compound; space group; case; experiment; method; remark; result
trigonal InAl₂P₂As; P3m1; -; -; LDA; -; incompressibility 78 GPa
rhombohedral NbSiC₂(11-20) slab; R3m; 9.6 Å thin film; -; PBEsol; -; electron work function 4.0 eV
tetragonal PdSi; P4/nmm; -; PdSi (Pnma): formation enthalpy -54 kJ/mol; LDA; doubtful: it includes the strain energy of another functional's geometry; ΔH_f -0.6 eV atom⁻¹
orthorhombic TiWTa₄Al₁₈; Cmmm; -; -; PBEsol; -; average distance d_avg from W to the 12 nearest atoms 2.798 Å
hexagonal Nb₃CN₂; P-6m2; V(C)⁰ center, 24-atom cell, chemical potentials of the pure elements; -; PBE; -; ΔE_f 1.9 eV
trigonal Sc₃Ga₅BAl₃N₁₂; P31m; -; -; HSE06; doubtful: it includes the strain energy of another functional's geometry; ΔE_mix vs. P3m1 ScGa₂AlN₄ and P3m1 ScB₂AlN₄ -1.630 meV/atom
epsilon-Ti₂N; P4₂/mnm; Oᵢ⁰ center, 24-atom host supercell; -; PBEsol; -; largest atomic shift in the host crystal 0.072 Å
orthorhombic Zn₂SSe(010) slab; Pmc2₁; 6.7 Å thin film; -; PBEsol; -; theoretical lowest direct band-gap energy E_dir 1.845 eV